Computed values

CaIn$_2$PbBr$_6$ in R3, +1.5% uniaxial strain along [0001] by r2SCAN+SOC -> E$_{strain}$ 0.242 meV per atom, stress along the uniaxial loading direction (positive for tension) 0.142 GPa
SrAl$_2$C$_2$ in P$\bar{3}$m1, +2.4% biaxial strain in the (0001) plane by WC -> E$_{strain}$ 14.07 meV per atom, mean in-plane stress (negative in compression) 6.299 GPa
anatase titanium(IV) oxide, +4.5% shear strain between [001] and [100] by DFT-r2SCAN -> E$_{strain}$ 3.657 meV per atom, tangential stress 2.292 GPa
Ruddlesden-Popper distrontium titanate in I4/mmm, +1% biaxial strain in the (110) plane by DFT-r2SCAN -> E$_{strain}$ 2.133 meV per atom, mean in-plane stress (negative in compression) 2.702 GPa
Hg₅SSeTe₃ in R3m, rhombohedral, +2% [0001] uniaxial strain by SevenNet-l3i5 (machine-learned potential) -> E$_{strain}$ 2.047 meV per atom, stress along the uniaxial loading direction (positive for tension) 0.985 GPa
GaAl$_3$PAs$_3$ in Cm, -0.5% biaxial strain in the (010) plane by DFT-r2SCAN -> E$_{strain}$ 0.587 meV per atom, mean in-plane stress (negative in compression) -0.850 GPa
Ga2SiTe in I-42d, -1% uniaxial strain along [001] by DFT-r2SCAN -> E$_{strain}$ 0.557 meV per atom, stress along the uniaxial loading direction (positive for tension) -0.687 GPa
SnGe in Pmna, +2% uniaxial strain along [010] by DFT-HSE06 -> E$_{strain}$ 2.917 meV per atom, stress along the uniaxial loading direction (positive for tension) 1.665 GPa